{"formula": "NbVFe2", "sg": "P4/mmm", "xc": "DFT-r2SCAN", "magnetization [T]": 0.51, "spin polarisation P(E_F) [%]": 11}
{"formula": "triclinic Cl1 Cu1 F2", "sg": "P-1", "xc": "r2SCAN+rVV10", "magnetization [T]": 0.18}
{"formula": "monoclinic Br1 K8 O4", "sg": "C2/m", "xc": "r2SCAN+rVV10", "magnetization [T]": 0.028, "spin polarisation P(E_F) [%]": -100}
{"formula": "rhombohedral In2 Ni9 Y1", "sg": "R-3m", "xc": "DFT-r2SCAN", "magnetization [T]": 0.22, "spin polarisation P(E_F) [%]": -59}
{"formula": "monoclinic Am1 O6 Pt1 Sr2", "sg": "P21/c", "xc": "DFT-r2SCAN", "magnetization [T]": 0.42}
{"formula": "RbMgTiBr6", "sg": "C2/c", "xc": "r2SCAN+U+rVV10", "magnetization [T]": 0.039}
{"formula": "orthorhombic La4 Rh1 Si3", "sg": "Pmm2", "xc": "DFT-r2SCAN", "magnetization [T]": 0.062, "spin polarisation P(E_F) [%]": 6}
{"formula": "monoclinic Fe8 Ge1 Ni2", "sg": "C2/m", "xc": "DFT-r2SCAN", "magnetization [T]": 2.07, "spin polarisation P(E_F) [%]": -48}
{"formula": "orthorhombic Ni2 Pd3 Pt3", "sg": "Pmmm", "xc": "DFT-r2SCAN", "magnetization [T]": 0.39, "spin polarisation P(E_F) [%]": -38}
{"formula": "tetragonal Ag1 Ce2 O2 Se2", "sg": "P-4m2", "xc": "DFT-r2SCAN", "magnetization [T]": 0.083, "spin polarisation P(E_F) [%]": 100}
{"formula": "TlHg2PuBr8", "sg": "P-1", "xc": "r2SCAN+rVV10", "magnetization [T]": 0.14}
{"formula": "trigonal Am1 Na1 O4 P1", "sg": "P3m1", "xc": "DFT-r2SCAN", "magnetization [T]": 0.90}